| Crystal | Case | Functional | Remark | Formation energy per atom relative to the bulk metal [eV] | Average binding energy per atom of the supported cluster, free-atom reference (positive = bound) [eV] |
|---|---|---|---|---|---|
| 3-atom Nb cluster on H-covered Si(100)-(2×1), each dimer atom bearing one H | minimum-energy geometry found, adsorbate–surface reaction allowed | r²SCAN+rVV10 | this method missed its lab check; an atom lies within the surface; it reacts with the surface, and a lower structure may well be missing | 1.47 | 5.29 |